Q: What does DFT (r2SCAN) give for LiGaTeS (space group I212121)?
A: The shear modulus is 20 GPa and the elastic modulus (E) is 50 GPa.

Q: What does vdW-DF-cx give for Na3HgF6 (space group R3) (remark: the magnetic order is undecided)?
A: The magnetization M is 0.1 Bohr magnetons per atom.

Q: What does hybrid DFT (HSE06) give for Ba2Cu2ZrSe5 (space group C2/m)?
A: The computed Eg (direct) is 0.99 eV, the density ρ is 5.82 g/cc and the decomposition energy ΔEd (compound minus competing phases) is -5 meV atom⁻¹.

Q: What does DFT (r2SCAN) give for the (1 1 3) surface plane of Si2Se (space group Cmcm) (remark: perhaps lowered by a distortion)?
A: The E_surf is 0.5 J/m2.

Task: estimate the r²SCAN+rVV10, with independent particles result for Na2PtTe2 (space group Cmc21) (gap: own, wavelength: 365, period: 100, width: 30, height: 150).
Answer: n (film, λ = 365 nm) 2.53 and k_film(365 nm) 1.53

Task: estimate the DFT (r2SCAN) result for Sc3ZrO (space group P4/mmm).
Answer: middle principal plasma frequency normalised by the highest 0.87, α_sol (flat surface) 48 %, luminous transmittance in daylight (10 nm film) 35 %, −ε1/ε2 at 633 nm 0.14, spectral reflectance at 633 nm 52 % and difference in reflectivity between polarization directions at a wavelength of 633 nm 8 points

Task: estimate the DFT (r2SCAN) result for LaAu8Bi3 (space group R3m).
Answer: magnetization M 0.0 Bohr magnetons per atom

Q: What does r²SCAN+rVV10 give for LiHfSe2 (space group P-3m1)?
A: The plasma frequency along the a axis is 5.12 eV, the ħω_p,b is 5.12 eV, the intraband plasma frequency for c-axis polarisation is 1.86 eV and the free-carrier plasma frequency along the direction where it is highest is 5.12 eV.